Computed values

| Crystal | Case | Method | Remark | Eth (thermochemical, 0 K) [eV] |
|---|---|---|---|---|
| the gas-phase dissociative ionization e⁻ + Co(O2CH)2 → Co(O2CH) + O2CH⁺ (rearranged) + 2 e⁻ | - | B2GP-PLYP-D3(BJ)//ωB97X-D3(BJ) | not checked against measurements; spin-contaminated; an electronic state is unsure | 12.73 |
| dissociative attachment process e + BFCl2 → Cl⁻ + BFCl in the gas phase | - | r²SCAN-D4//ωB97X-D3(BJ) | not checked against measurements | 1.47 |
| gas-phase ion-pair dissociation e⁻ + HfCl(NH2)3 → Hf(NH2)3⁺ + Cl⁻ + e⁻ | - | CCSD(T)//ωB97X-D3(BJ) | not checked against measurements | 7.80 |
| gas-phase dissociative ionization e⁻ + WO(NMe2) → WO + NMe2⁺ + 2 e⁻ | - | B2GP-PLYP-D3(BJ)//ωB97X-D3(BJ) | not checked against measurements; a ground state's spin is unsure; the ion is taken intact, though it has a lower isomer | 12.40 |
| the gas-phase dissociative ionization e⁻ + Mo(CO)2(NO) → Mo(CO)(NO)⁺ + CO + 2 e⁻ | - | ωB97M-V//ωB97X-D3(BJ) | not checked against measurements; unsure, as CCSD(T) disagrees; spin-contaminated | 8.38 |
| gas-phase dissociative ionization e⁻ + 1,3-C4F6 → CF2CFCFCF⁺ (rearranged) + F + 2 e⁻ | parent molecule: hexafluoro-1,3-butadiene | PBE0-D3(BJ)//ωB97X-D3(BJ) | - | 12.40 |
| gas-phase dissociative ionization e⁻ + PhNHMe → C6H6N⁺ (SMILES [NH]c1ccccc1) + CH3 + 2 e⁻ | parent molecule: N-methylaniline | PBE0-D3(BJ)//ωB97X-D3(BJ) | - | 11.13 |
| gas-phase dissociative ionization e⁻ + AlMe(NMe2) → AlMe + NMe2⁺ + 2 e⁻ | - | CCSD(T)//ωB97X-D3(BJ) | not checked against measurements; a ground state's spin is unsure; the ion is taken intact, though it has a lower isomer | 11.34 |
| the gas-phase dissociative ionization e⁻ + GaH(NH2) → GaH⁺ + NH2 + 2 e⁻ | - | ωB97M-V//ωB97X-D3(BJ) | not checked against measurements | 10.56 |
| gas-phase ion-pair formation e⁻ + CuCl(C2Me2) → Cu(C2Me2)⁺ + Cl⁻ + e⁻ | C2Me2: 2-butyne | ωB97M-V//ωB97X-D3(BJ) | not checked against measurements | 7.08 |
| dissociative ionization of gas-phase TeOBr2 by electron impact to give TeOBr⁺ + Br + 2e⁻ | - | r²SCAN-D4//ωB97X-D3(BJ) | not checked against measurements | 11.16 |
| gas-phase ion-pair formation e⁻ + SnMe3(dmae) → SnMe3⁻ + dmae⁺ (rearranged) + e⁻ | dmae: 2-dimethylaminoethoxo | B2GP-PLYP-D3(BJ)//ωB97X-D3(BJ) | not checked against measurements | 6.89 |